DFT results

formula, space group, case, functional, result, observed
hexagonal diamond Si, P63/mmc, +1.6% uniaxial strain along [0001], rSCAN, calculated smallest valence-to-conduction band gap at the same k-point 1.507 eV, unstrained Si (Fd-3m): smallest direct gap = 3.34 eV (at zone centre)
wurtzite aluminum arsenide, P63mc, -, GW (G0W0 from PBE), calculated E_g 2.35 eV, AlAs (F-43m): band gap = 2.16 eV (298 K)
SnSi5C6, P3m1, pressure: 15 GPa, HSE06@PBE, calculated E_g 1.56 eV, -
Li3CrP2O8, C2/m, -, PBE+U, net magnetic moment μ 0.21 μB per atom, -
InGa3Al2As6, Cm, -, HSE06@PBE, calculated E_g 1.24 eV, -
WMoSe4, -, "2D sheet, uniaxially strained by +1.6% along a shortest lattice vector", PET-OMat-S (machine-learned potential), strain energy E_s 2.331 meV/atom; 2D uniaxial stress σ (positive in tension) 1.436 N/m, -
Sn2C, P-3m1, -, DFT-PBE, atomic volume 23.2 Å³/atom, -
MoReSe4, -, 2D sheet, DFT-PBE, E_vac − E_F 4.30 eV, -
Hg3Al2S6, R3, -, DFT-r2SCAN, crystal density 5.215 g/cm³; ⟨d_NN⟩ 2.340 angstrom; unit-cell parameter a 6.992 angstrom; length of lattice vector c 19.14 angstrom; average of the 4 shortest interatomic distances from the Hg site 2.561 angstrom, -
CdSnSi2O7, C2, "+1.5% (001) biaxial strain, out-of-plane dimension fixed", PBE0@PBE, calculated smallest valence-to-conduction band gap at the same k-point 5.009 eV, -
YInN2, P4/mmm, uniaxially strained by -2% along [110], PET-MAD-S 1.6 (machine-learned potential), atomic volume 13.6 Å³/atom, -
SrCaZrTiO6, P-42c, uniaxially strained by +2% along [001], r²SCAN+D3(BJ)-ATM, atomic volume 12.6 Å³/atom, -
Ga4S3Te3, C2/m, -, rVV10, atomic volume 24.9 Å³/atom, -
InS, -, "sheet, +2.4% biaxial strain in its plane", optB88-vdW, EA 5.21 eV, -
Ge3Si, C2/m, ε_biax = +1.6% in the (100) plane, PET-OMAD-S (machine-learned potential), softest optical mode frequency at q = 0 (negative if unstable) 83.61 cm^-1, -
K5AgSe3, P-62m, "+1.5% (0001) biaxial strain, out-of-plane dimension fixed", DFT-PBEsol, strain energy E_s 2.353 meV/atom; direction-averaged in-plane stress σ_ip (positive for tension) 0.703 GPa, -